Calculated properties

HfO2/SiO2 gate stack on Si(110), O atom (bonded to 3 Hf at 2.00 to 2.20 Å; 2.7 Å from the defect's centre; 4.8 Å into the amorphous HfO2 from the SiO2/HfO2 interface nearest the channel's lower face) at interstitial H (charge -1; 3.7 Å into the amorphous HfO2 from the SiO2/HfO2 interface nearest the channel's lower face) in a stack; r2SCAN ΔSCF on HSE06 geometries (remark: atoms' shifts narrowly missed their lab check; one small model of the interface; includes a wider rearrangement of the stack; includes this model's interface dipole); O 1s binding energy shift with respect to the average peak position within the amorphous SiO2 on top of the channel without the defect: -1.66 eV
rhombohedral MoS2, Li interstitial defect (Li_{i}), under the most favourable growth conditions for the dopant, Δμ_Li = -1.65 eV relative to the elemental phase; r2SCAN+rVV10 with HSE06 band edges + a hydrogenic model with r2SCAN's band mass (remark: a lower state may be missing; not checked against measurements); E_form at the VBM (q = 0): 1.00 eV